Computed values

Calculations on a neutral I-on-Pd antisite in Rb2PdI6 in I4/m (36-atom cell, from the pure elements) with r2SCAN meta-GGA (remark: doubtful) yield an E$_{form}$ of 1.98 eV.
With PET-OMat-S+D3(BJ) (machine-learned potential), we obtain for a neutral K vacancy defect in monoclinic CuKH$_{2}$ in C2/m (32-atom simulation cell, with respect to the elemental phases) an E$_{form}$ of 1.74 eV.
With PET-OMat-S (machine-learned potential), we obtain for a neutral P vacancy defect (site 5 of 6) in monoclinic Al$_{2}$GaIn$_{3}$P$_{6}$ in Cm (36-atom simulation cell, with respect to the elemental phases) an E$_{form}$ of 2.29 eV.
Calculations on a neutral Te vacancy defect in orthorhombic Bi$_{2}$In$_{5}$Te in Fmm2 (32-atom simulation cell, with respect to the elemental phases) with DFT-LDA (remark: doubtful: it includes the strain energy of another functional's geometry) yield an E$_{form}$ of 1.83 eV.
Calculations on a neutral Al-on-Ru antisite defect (next to 9 Al, 4 Cu and 1 Ru) in orthorhombic Al$_{6}$CuRu$_{3}$ in Amm2 (30-atom simulation cell, with respect to the elemental phases) with r2SCAN meta-GGA yield an E$_{form}$ of 1.66 eV.
Calculations on a neutral Nb interstitial in tetragonal NbTiBa$_{2}$O$_{6}$ in P4/mmm (30-atom simulation cell, with respect to the elemental phases) with SevenNet-0 (machine-learned potential) yield an E$_{form}$ of 6.49 eV.
Calculations on a neutral Ge vacancy defect (site 2 of 7) in monoclinic ordered Ge$_{0.875}$Si$_{0.125}$ in P2$_{1}$/m (64-atom supercell, Ge-rich conditions) with r2SCAN+SOC (remark: doubtful: it includes the strain energy of another functional's geometry) yield an E$_{form}$ of 2.70 eV.
Calculations on a neutral Se vacancy defect (site 1 of 6) in trigonal SnGeSSe$_{3}$ in P3m1 (36-atom simulation cell, with respect to the elemental phases) with rVV10 (remark: doubtful: it relaxed to a cell whose proportions differ from the given one's by over 8%) yield an E$_{form}$ of 0.92 eV.
Calculations on a neutral Pt-on-Se antisite defect (next to 2 Pt and 1 Te) in a sheet of PtTeSe$_{4}$ (36-atom simulation cell, with respect to the elemental phases) with DFT (PBEsol) yield an E$_{form}$ of 1.70 eV.
With rev-vdW-DF2, we obtain for a neutral Mo vacancy (next to 6 S) in Mo2S3Te in P-3m1 (36-atom cell, from the pure elements) an E$_{form}$ of 5.94 eV.
With MACE-MPA-0 (machine-learned potential), we obtain for a neutral Ga vacancy (site 4 of 5) in InGa5P2As4 in Pmm2 (24-atom cell, from the pure elements) an E$_{form}$ of 2.52 eV.
Calculations on a neutral H interstitial in Hf6TiC7 in R-3m (42-atom cell, from the pure elements) with PET-OMat-S (machine-learned potential) yield an E$_{form}$ of 0.36 eV.
With r2SCAN meta-GGA, we obtain for a neutral Cs vacancy in Cs2TeO2F4 in C2/m (36-atom cell, from the pure elements) an E$_{form}$ of 6.04 eV.
With DFT (PBEsol), we obtain for a neutral B vacancy (site 1 of 5) in InB5N4As2 in Cm (36-atom cell, from the pure elements) an E$_{form}$ of 0.50 eV.
Calculations on a neutral Se vacancy (site 1 of 3) in Ga8Se3S5 in P1 (32-atom cell, from the pure elements) with rVV10 yield an E$_{form}$ of 2.38 eV.
Calculations on a neutral Sb vacancy defect (site 2 of 6) in monoclinic AlGa$_{7}$As$_{2}$Sb$_{6}$ in Pm (32-atom simulation cell, with respect to the elemental phases) with DFT (PBEsol) yield an E$_{form}$ of 2.43 eV.